AlY2Si2 (Immm), (001) biaxial strain, ε = +0.5% / HSE / near-Fermi-level density of states (DOS, window half-width ≈ 0.2 eV): 0.386 states/eV per atom / strain energy: 0.585 meV atom⁻¹ / average of the two in-plane principal stresses (tension taken as positive): 0.851 GPa
Zr2S2SeTe (P3m1) / LDA / near-Fermi-level density of states (DOS, window half-width ≈ 0.2 eV): 0.246 states/eV per atom
ZnAg2La (R-3m), in the SrAg2Zn lattice / GGA-PBEsol / near-Fermi-level density of states (DOS, window half-width ≈ 0.2 eV): 0.860 states/eV per atom / mean carrier speed at the Fermi energy: 4.161 10⁵ m/s / direction-averaged Drude plasma frequency: 4.831 eV / Drude plasma frequency for light polarized in the basal plane: 5.460 eV / ωp ∥ c: 3.222 eV / direction-averaged ρλ: 11.84 10⁻¹⁶ Ω m²
1T-palladium diselenide, -1% [0001] uniaxial strain / LDA / near-Fermi-level density of states (DOS, window half-width ≈ 0.2 eV): 0.409 states/eV per atom / mean carrier speed at the Fermi energy: 5.891 10⁵ m/s / strain energy: 0.394 meV atom⁻¹ / uniaxial stress σ (positive in tension): -0.685 GPa
η-Sn4Au (Ccce), -0.8% [001] uniaxial strain / HSE12+SOC / near-Fermi-level density of states (DOS, window half-width ≈ 0.2 eV): 0.361 states/eV per atom / strain energy: 0.479 meV atom⁻¹ / uniaxial stress σ (positive in tension): -0.721 GPa
NiRhSi4 (R-3m) / LDA / near-Fermi-level density of states (DOS, window half-width ≈ 0.2 eV): 0.184 states/eV per atom
WRu4Al3 (I4/mmm), -1.5% uniaxial strain along [100] / r2SCAN+D3(BJ) / near-Fermi-level density of states (DOS, window half-width ≈ 0.2 eV): 0.286 states/eV per atom / uniaxial stress σ (positive in tension): -5.583 GPa
NiAs-type scandium monotelluride, (11-20) biaxial strain, ε = +1% / HSE / near-Fermi-level density of states (DOS, window half-width ≈ 0.2 eV): 0.527 states/eV per atom / mean carrier speed at the Fermi energy: 4.678 10⁵ m/s / strain energy: 2.061 meV atom⁻¹ / average of the two in-plane principal stresses (tension taken as positive): 1.221 GPa
GaLu3C (Pm-3m) / HSE / near-Fermi-level density of states (DOS, window half-width ≈ 0.2 eV): 0.077 states/eV per atom
LaFe2SiP (I4mm) / vdW-DF2 / near-Fermi-level density of states (DOS, window half-width ≈ 0.2 eV): 0.620 states/eV per atom
Sn2YLa (P4/mmm) / r²SCAN / near-Fermi-level density of states (DOS, window half-width ≈ 0.2 eV): 0.844 states/eV per atom / direction-averaged Drude plasma frequency: 3.281 eV / Drude plasma frequency for light polarized in the basal plane: 3.017 eV / ωp ∥ c: 3.752 eV / direction-averaged ρλ: 19.03 10⁻¹⁶ Ω m² / ρλ figure of merit for basal-plane transport: 23.24 10⁻¹⁶ Ω m²
AuRb2F5 (P4/mmm), in the Rb2CuF5 lattice / r²SCAN / near-Fermi-level density of states (DOS, window half-width ≈ 0.2 eV): 0.619 states/eV per atom
ZrTa3C4 (Pmmm) / r2SCAN+SOC / near-Fermi-level density of states (DOS, window half-width ≈ 0.2 eV): 0.309 states/eV per atom
Ir2YMgGe2 (P-3m1) / LDA+SOC / near-Fermi-level density of states (DOS, window half-width ≈ 0.2 eV): 0.444 states/eV per atom
CoIrRuW (Pmmm) / GGA-PBEsol / near-Fermi-level density of states (DOS, window half-width ≈ 0.2 eV): 0.516 states/eV per atom / mean carrier speed at the Fermi energy: 4.787 10⁵ m/s / Hill-averaged shear modulus GH: 205.2 GPa / Hill-averaged Young's modulus: 513.3 GPa / direction-averaged Drude plasma frequency: 5.283 eV / direction-averaged ρλ: 10.82 10⁻¹⁶ Ω m²
Sn2Ir (I4/mcm), in the CoSn2 lattice / GGA-PBEsol / near-Fermi-level density of states (DOS, window half-width ≈ 0.2 eV): 0.309 states/eV per atom / direction-averaged Drude plasma frequency: 5.487 eV / Drude plasma frequency for light polarized in the basal plane: 5.987 eV / ωp ∥ c: 4.314 eV / direction-averaged ρλ: 15.38 10⁻¹⁶ Ω m² / ρλ figure of merit for basal-plane transport: 13.61 10⁻¹⁶ Ω m²
Ta2Mo2CN (P-3m1) / vdW-DF3-opt1 / near-Fermi-level density of states (DOS, window half-width ≈ 0.2 eV): 0.565 states/eV per atom
InCo2Ge2 (P-3m1) / BLYP / near-Fermi-level density of states (DOS, window half-width ≈ 0.2 eV): 0.432 states/eV per atom
AlCuTa (P-62m) / MS1 / near-Fermi-level density of states (DOS, window half-width ≈ 0.2 eV): 0.504 states/eV per atom
CaZrCo2 (P4/mmm), on the lattice of CaZrIr2 / HSE12 / near-Fermi-level density of states (DOS, window half-width ≈ 0.2 eV): 0.545 states/eV per atom / DOS spin polarization near EF: -20.67 % / largest on-site spin moment: 1.737 μB
SnHg3Se2Te2 (Fmm2) / GGA-PBEsol / near-Fermi-level density of states (DOS, window half-width ≈ 0.2 eV): 0.378 states/eV per atom
TaSiAs (P4/nmm) / GGA-PBEsol / near-Fermi-level density of states (DOS, window half-width ≈ 0.2 eV): 0.237 states/eV per atom
V2AlC (R3m) / HSE / near-Fermi-level density of states (DOS, window half-width ≈ 0.2 eV): 0.419 states/eV per atom / mean carrier speed at the Fermi energy: 4.258 10⁵ m/s
CdZr2Mg2 (I4/mmm), in the Mg2Zr2Zn lattice / r2SCAN+rVV10+SOC / near-Fermi-level density of states (DOS, window half-width ≈ 0.2 eV): 0.767 states/eV per atom